First-principles data

compound & symmetry & system & method & remark & result & measured \\
\hline
Na$_{3}$BrI$_{2}$ & I4/mmm & (110) surface plane, thickness t = 6.3 Å & BLYP & - & electron affinity χ 2.1 eV & - \\
RhCu5Al6 & Cmmm & (010) surface, 6.3 Å film & DFT (r2SCAN) & - & mean nearest-neighbour (NN) spacing 2.550 Å; geometric slab thickness excluding atomic radii 4.289 Å; shortest nearest-neighbor distance 2.543 Å & - \\
Sn4S2OSe3Te2 & Pm & - & DFT (r2SCAN) & - & calculated energy band gap 0.0 eV & - \\
Cu$_{2}$MoO$_{5}$ & C2/m & neutral Va$_{\mathrm{O}}$ defect (1-fold site), pure-element reservoirs, 32-atom supercell & r²SCAN+rVV10 & doubtful: it includes the strain energy of another functional's geometry & defect formation energy 4.1 eV & - \\
YScIn$_{2}$N$_{4}$ & P2$_{1}$/m & - & SOGGA & doubtful: it includes the strain energy of another functional's geometry & enthalpy of formation -0.9 eV per atom & - \\
RuCo$_{2}$Al & Fm$\bar{3}$m & (110) surface plane, thickness t = 8.2 Å & DFT-PBEsol & - & total magnetic moment per atom 0.9 Bohr magnetons per atom & - \\
CaMgS$_{2}$O$_{8}$ & P$\bar{3}$m1 & Au$_{\mathrm{Mg}}$ defect, 1 in every 6 substituted & DFT (r2SCAN) & - & total spin moment per cell 1 μ_B; maximum local spin moment 0.566 μ_B & - \\
SrGaSi & P-6m2 & (11-20) surface, 10.4 Å film & DFT (r2SCAN) & - & density of states within about 0.2 eV of the Fermi energy 0.371 states/eV per atom & - \\
GaAl$_{4}$Sb$_{5}$ & I$\bar{4}$m2 & (100) surface plane, thickness t = 8.7 Å & HSE03 & - & calculated energy band gap 1.1 eV & Al0.8Ga0.2Sb (alloy, F-43m): band gap = 1.49 eV (300 K, cast ingot, p-type 8.6e17 to 2.8e18 cm-3, optical) \\
MgHg$_{2}$Te$_{3}$ & Imm2 & (010) surface plane, thickness t = 13.8 Å & DFT (r2SCAN) & - & calculated energy band gap 1.2 eV & - \\
Mn2CoGa & F-43m & - & DFT-PBEsol & doubtful & density of states within about 0.4 eV of the Fermi energy 0.524 states/eV per atom; DOS spin polarization near E$_{F}$ 56.02 %; maximum local spin moment 2.506 μ_B & - \\
Ru$_{5}$Ir$_{2}$Ni$_{3}$ & P3m1 & - & vdW-DF2 & doubtful: it includes the strain energy of another functional's geometry & enthalpy of formation 0.2 eV per atom & - \\
Mo2SSeTe2 & - & neutral Se vacancy in a sheet, 36-atom cell & DFT-PBEsol & doubtful & valence band maximum below the vacuum level 5.1 eV & - \\
Mg$_{4}$La$_{2}$PtPd & Amm2 & (010) surface plane, thickness t = 6.4 Å & DFT-PBEsol & - & calculated energy band gap 0.0 eV & - \\
NaIrS$_{2}$ & P$\bar{3}$m1 & (10$\bar{1}$0) surface plane, thickness t = 12.6 Å & DFT (r2SCAN) & - & valence band maximum below the vacuum level 4.7 eV & - \\
InBN2 & I-42d & (110) surface, 7.9 Å film & DFT (r2SCAN) & - & calculated E$_{g}$^dir 1.261 eV & - \\
PdPb$_{2}$ & - & (100) film, t ≈ 14 Å, outermost Pb atoms replaced with In & DFT-PBEsol & - & electron work function 4.0 eV & - \\
InGa$_{3}$N$_{2}$As$_{2}$ & R3m & O$_{\mathrm{N}}$ defect (next to 4 Ga), dopant: O, 25% & HSE12 & doubtful & total spin moment per cell 0.375 μ_B; maximum local spin moment 0.084 μ_B & - \\
Sn$_{2}$GeSi$_{3}$N$_{8}$ & C2/m & Sb$_{\mathrm{Si}}$ defect (6-fold site), 1 in every 6 substituted & SevenNet-0 (machine-learned potential) & - & substitution energy 3.3 eV & - \\
HfTiVS4Te2 & Cm & - & MS-PBEl & - & density of states within about 0.4 eV of the Fermi energy 0.288 states/eV per atom; DOS spin polarization near E$_{F}$ 34.24 %; maximum local spin moment 1.697 μ_B & - \\
Cu$_{2}$MoTe$_{4}$ & I$\bar{4}$ & neutral Va$_{\mathrm{Te}}$ defect, pure-element reservoirs, 35-atom supercell & MACE-MPA-0 (machine-learned potential) & doubtful: it includes the strain energy of another functional's geometry & defect formation energy 2.2 eV & - \\
Sc$_{3}$NiZn$_{2}$ & Cmmm & (010) surface plane, thickness t = 6.9 Å & WC & doubtful: it includes the strain energy of another functional's geometry & surface energy 1.5 J m-2 & - \\
β-arsenic telluride & R$\bar{3}$m & sheet, 2-layer & HSE06+D3 & - & electron affinity χ 4.2 eV & - \\
NbNi$_{3}$ & R$\bar{3}$m & (0001) surface plane, thickness t = 19.2 Å & PET-OMat-S (machine-learned potential) & - & surface energy 2.0 J m-2 & - \\